DFT results

We ran MACE-MPA-0 (machine-learned potential) on Na4ReN2S [P4/mmm] and found that its formation energy is -0.4 eV per atom.